interstitial O near the interface of amorphous HfO2 on amorphous In2O3 (2.4 Å into the amorphous HfO2 from interface 1, bonded to 1 Hf + 2 O at charge +2, bonded to 2 Hf + 2 In at charge -2) was studied in DFT-HSE06 (remark: one site in one model; the defect moves or rebonds away from this site; this method missed its lab check), where its 0/-2 trap level above the valence band edge of amorphous In₂O₃ equals 1.52 eV, its energy from the 0/-2 transition level up to the amorphous In₂O₃ CBM equals 0.52 eV, its 0/-2 trap level above the valence band edge of amorphous HfO₂ equals 1.81 eV and its energy from the 0/-2 transition level up to the amorphous HfO₂ CBM equals 3.74 eV.